Simulation summary

HSE06 run on monoclinic HfO₂, Nb atom occupying a Hf lattice site, charge 0, spin 1/2, about C1 symmetry, nucleus: Hf with 7 O at 2.05 to 2.25 Å, 3.45 Å from the atom with the most spin (remark: hardly checked against measurements for such a metal; the isotropic part lacks core polarization) finished: isotropic hyperfine coupling constant of ¹⁷⁷Hf = 5.47 MHz, axial part (A∥ − A_iso)/2 of the ¹⁷⁷Hf hyperfine tensor = -0.15 MHz